First-principles data

Task: estimate the HSE06 ΔSCF on r2SCAN+rVV10 geometries result for a surface Al atom (bonded to 3 O, and to C of the adsorbate; 0.7 Å above the adsorbate-free surface's top heavy atom) beside reacted SiMe3(OMe) (split into C3H9OSi (on Al and O) and CH3 (on Al)) on bare α-Al2O3(0001) (coverage 0.73 per nm²) (remark: its lab check passed, but had no case like this; other products may be lower).
Answer: Al 2p3/2 binding energy shift relative to the substrate peak -0.66 eV

Q: What does r2SCAN give for shear displacement of 1/3[1-100] across the (0001) slip plane in SiC [P63mc] (6H polytype, in the glide set, under 3% compressive strain along the plane's normal, counting the work against that constant stress)?
A: The modulus of the Burgers vector for this slip is 1.777 Å.

Q: What does HSE06-D3(BJ)//r2SCAN+rVV10 give for the reaction BuNH2 → C4H10N* + H* (by N-H scission; BuNH2 = butylamine) on amorphous HfO2 film surface with an areal OH density of 6.7/nm² (1.19 nm² cell) (remark: not checked against measurements; one patch of a glass that a learned potential made)?
A: The reaction energy to the adsorbed products, relative to the separated reactants is -0.39 eV.

Q: What does ωB97X-D3(BJ) give for gaseous TiOCl (name: chlorooxotitanium)?
A: The ZPE is 0.099 eV.

Task: estimate the harmonic transition-state theory on RPBE//rev-vdW-DF2 result for the splitting of molecularly adsorbed N2 into 2 N adatoms on the Si-terminated IrSi(011) facet (axes ordered b < a < c) (remark: a much lower path may exist).
Answer: log10(k1/s⁻¹), forward step, T = 200 °C -27.9, log10(k1/s⁻¹), forward step, T = 300 °C -21.5, log10(k1/s⁻¹), forward step, T = 400 °C -16.9, log10 of the reverse rate constant in s⁻¹ at 300 °C, per site at unit coverages 1.5 and log10 of the reaction probability per gas-surface collision at 300 °C -35.2

Q: What does CCSD(T)//PBE0-D3(BJ) give for the gas-phase reaction Sb(OiPr)3 → SbH(OiPr)2 + Me2CO (remark: not checked against measurements)?
A: The 298 K reaction enthalpy is 111.7 kJ/mol.

Q: What does rev-vdW-DF2 give for the reaction CH2OH* → HCHO* + H* on Co(0001)?
A: The length of the breaking O-H bond in the transition state is 1.35 Å, the magnitude of the imaginary vibrational wavenumber at the saddle point, slab kept rigid is 1319 cm⁻¹, the Q_ads^TS (Bader, net) is -0.50 e and the change in forward activation energy on including zero-point energy is -0.21 eV.

Q: What does LAK ΔSCF on r2SCAN geometries give for a Ga atom (with a share of the trapped electrons; neighbours O at 1.82, 1.86 and 1.90 Å; nearest metal In at 2.60 Å; 3.54 Å from the defect) at an O vacancy holding one H (charge -1; as H on metal; the missing O was bonded to 1 In, 1 Ga and 1 Zn; nearest metals Zn at 1.8 Å, In at 2.3 Å, Ga at 2.8 Å, Zn at 3.2 Å and Ga at 3.5 Å) in amorphous In-Ga-Zn-O (In:Ga:Zn = 1:3:2) (remark: not checked against measurements; a learned potential made the glass; metals trap two of the electrons, and in HSE06 such forms are almost never as stable as charge +1; includes a lasting rearrangement of the glass; without the cell's charged background, about 0.2 eV higher per unit of positive charge)?
A: The ΔBE(Ga 2p) relative to the Ga mean in the defect-free film is -0.47 eV.

Q: What does rev-vdW-DF2 give for CH3C(CH)C(CH2)CH3/Ru(0001)?
A: The total net Bader charge summed over the adsorbate atoms is -0.65 e, the adsorbate-induced work function change, one adsorbate per 1.02 nm² is -0.89 eV and the maximum harmonic vibrational wavenumber of the adsorbate is 3009 cm⁻¹.

Q: What does RPBE ΔSCF on r2SCAN+rVV10 geometries give for a Pt atom (bonded to 3 C, and to 3 Mo of the surface) of intact adsorbed Pt(MeCp)Me3 on bare (110)-oriented molybdenum surface (coverage 0.89 per nm²) (remark: its lab check passed, but had no case like this; partly dissociated, with a bond stretched by over 18%; its calibration, in a metal, may not carry over; less sure for a transition metal in a compound)?
A: The Pt 4f7/2 core-level binding energy relative to EF (calibrated against one experimental peak) is 72.35 eV.

Q: What does r2SCAN+rVV10 give for polar orthorhombic HfO2 whose cation sites are 6.25% Gd and 3.12% Ti, with 1.56% of the O sites vacant to compensate (stress-free, one quasi-random Hf29Gd2TiO63 cell) (remark: not checked against measurements)?
A: The Hill average of the bulk modulus, KH is 220 GPa and the VRH shear modulus is 108 GPa.

Task: estimate the ωB97X-D3(BJ) result for the transition state of the gas-phase reaction Hf(CH3)2Cp2 + cyclo[OSiH2OSiH2OSiH2OSiH2] → Hf(OSiH2OSiH2OSiH2OSiH2CH3)(CH3)Cp2 (singlet path; second reactant: a molecular model of a siloxane ring of four Si; surface modeled: silica).
Answer: absolute value of the imaginary frequency 126 cm⁻¹ and Hirshfeld charge of the first reactant fragment 0.14 e